Calculated properties

Q: What does r2SCAN meta-GGA give for Sr3Pd6PtB2 in R-3m?
A: The R at λ = 450 nm is 49 %, the R at λ = 550 nm is 51 %, the R at λ = 633 nm is 54 % and the R at λ = 650 nm is 54 %.

Task: estimate the r2SCAN meta-GGA result for Mo2CuAl5 in P4/mmm.
Answer: modulus of rigidity 111 GPa, modulus of elasticity in tension 270 GPa, Poisson ratio 0.21, D_calc 5.59 g/cm^3, bulk modulus B 158 GPa and elastic anisotropy index Aᵁ 0.67